DFT results

hybrid DFT (HSE06) gives the B–C complex (B(Si)–C(Si)) in 4H-silicon carbide (lowest-energy structure taken separately for each charge) (remark: not checked against measurements) a lowest principal value of the elastic dipole (positive if it expands the crystal) (charge +1, Fermi level at the valence band top) of -28.0 eV, a middle principal value of the elastic dipole (positive if it expands the crystal) (charge +1, Fermi level at the valence band top) of -20.5 eV and a highest principal value of the elastic dipole (positive if it expands the crystal) (charge +1, Fermi level at the valence band top) of -7.8 eV. r2SCAN+rVV10 predicts that one Kr atom in non-crystalline Ga2O3 (at one cell's bottleneck, in a ring of 6 Ga and 6 O atoms, centred 1.23 Å from the nearest atom of the undisturbed glass, closest contact Kr to O 2.53 Å) (remark: a learned potential made the glass; bonds of the glass change; a lower path may be missing) has a length of the hop over the barrier of 2.4 Å, a largest net move of an atom of the glass in the hop over the barrier of 1.9 Å, a barrier of that single hop from its shallower side (at coarser settings) of 0.10 eV and a barrier of that single hop from its deeper side (at coarser settings) of 2.31 eV.